Computed values

3C-GaP, Sn-for-P substitution, charge +1, spin 1, about C3v symmetry, nucleus: P with 4 Ga at 2.32 to 2.37 Å, 3.99 Å from the atom with the most spin, mean of 3 alike; DD-PBE0 on HSE06 geometries (remark: the ground state is unsure); net spin on the atom (in its Voronoi cell) 0.025 electrons
wurtzite GaN (P6_3mc), complex of a N interstitial and a B-for-Ga substitution, charge +2, Cs symmetry, local vibrational mode: the 4th highest of 11; r²SCAN; isotope shift of the harmonic wavenumber (¹⁵N in place of ¹⁴N at the defect's N) -18.3 cm-1
NH3-assisted hydrolysis of the Si–O bond in Si(CH3)(OH)2-OSi(OH)3 (a low-k organosilicate cluster model) in aqueous solution, 3 further explicit waters, etchant at 1 mol/L, associative path; LC-ωPBE-D3(BJ)/SMD//B3LYP-D4 (remark: this method missed its lab check); Gibbs energy of the reactant complex relative to the separated reactants (25 °C) 7.9 kJ/mol; Gibbs energy of the first transition state relative to the separated reactants (Si-O forms, 25 °C) 68.5 kJ/mol; Gibbs energy of the intermediate relative to the separated reactants (adduct, 25 °C) 60.3 kJ/mol; Gibbs energy of the second transition state relative to the separated reactants (Si-O breaks, 25 °C) 73.0 kJ/mol; Gibbs energy of the product complex relative to the separated reactants (25 °C) 26.0 kJ/mol
pristine am-InGaZnO4 surface, C atom (bonded to 3 H and N; one of 8 alike) of intact adsorbed Ti(NMe2)4, coverage 0.86 per nm²; PBEsol ΔSCF on r2SCAN+rVV10 geometries (remark: not checked against measurements; one small patch, and a learned potential made the glass; at best metastable, as a reacted form is lower); core-level C 1s binding-energy shift (relative to C bonded to 3 H and N in gaseous Ti(NMe2)4, a mean over 8 such atoms) 0.25 eV
reaction Ni(CH2CHCH2)(Cp)* → Ni(CH2CCH2)(Cp)* + H* on Si-terminated NiSi2(111) precovered with 5.2 I per nm², 1.15 nm² cell; r2SCAN+rVV10//rev-vdW-DF2 (remark: the same calculation in rev-vdW-DF2 missed its lab check on clean surfaces' barriers; it binds differently on the clean surface; the clean surface's value is doubtful); energy of the transition state less that on the clean surface, both relative to the gas 0.71 eV
baddeleyite-type HfO2, complex of a Sn-for-Hf substitution and a F-for-O substitution, charge 0, spin 1/2, on the O site with 3 Hf at a mean 2.08 Å, about C1 symmetry, nucleus: O with 2 Hf at 2.04 to 2.06 Å and 1 Sn at 2.15 Å, 2.15 Å from the atom with the most spin; HSE06 (remark: this charge is never the stable one); isotropic ¹⁷O hyperfine coupling a -35.3 MHz; axial ¹⁷O hyperfine coupling b (A∥ = a + 2b) -8.83 MHz; quadrupole coupling eQVzz/h of ¹⁷O 1.44 MHz; field-gradient asymmetry η 0.89; net spin on the atom (in its Voronoi cell) 0.057 electrons; net s spin on the atom (in its PAW sphere) 0.004 electrons
the reactant complex of the gas-phase ligand exchange Ir(EtCp)(cod) + AlH3 → IrH(cod) + AlH2(EtCp), singlet; cod: 1,5-cyclooctadiene; PW6B95-D3(BJ)//ωB97X-D3(BJ) (remark: not checked against measurements); enthalpy at 298 K relative to the separated reactants -73.2 kJ/mol
reaction Rh(C2H4)2(acac)* → Rh(C2H4)(acac)* + C2H4* on Rh(111) precovered with 15.9 Zn per nm², 1.57 nm² cell, acac: acetylacetonate; harmonic transition-state theory on optB88-vdW//rev-vdW-DF2 (remark: the same calculation in rev-vdW-DF2 missed its lab check on clean surfaces' barriers; may be too fast, as any rise to the separated fragments isn't counted); log10 of the forward rate constant in s⁻¹ (200 °C) 7.5; log10 of the forward rate constant in s⁻¹ (300 °C) 8.7; log10 of the forward rate constant in s⁻¹ (400 °C) 9.5; log10 of the reaction probability per collision from the gas (300 °C) -0.8